First-principles data

Compound, Symmetry, Theory, Result
Zn3BeN2O, P4/mmm, DFT (r2SCAN), crystal density 5.843 g/cm^3; average nearest-neighbor distance 1.838 Å; a 3.074 Å; cell length c 7.494 Å; d_avg (Zn site to first-shell neighbours) 2.164 Å
Pt2Ag, I4/mmm, DFT (PBEsol), crystal density 17.83 g/cm^3; average nearest-neighbor distance 2.745 Å; a 2.745 Å; cell length c 12.31 Å; mean distance between the platinum site and the 12 closest atoms 2.788 Å
Mn2SnSe4, I-42m, DFT (PBEsol), crystal density 5.155 g/cm^3; average nearest-neighbor distance 2.471 Å; a 5.539 Å; cell length c 11.44 Å; mean distance between the tin site and the 4 closest atoms 2.573 Å
ScInB2O6, R-3, hybrid DFT (HSE06), crystal density 4.498 g/cm^3; average nearest-neighbor distance 1.529 Å; a 4.793 Å; cell length c 15.44 Å; mean distance between the indium site and the 6 closest atoms 2.177 Å